1. Fe7Pt (Im-3m): HSE energy of formation -0.19 eV/atom
2. Li3Zr3PdPt2Ga3 (Imm2): r²SCAN+D3(BJ)-ATM energy of formation -0.86 eV/atom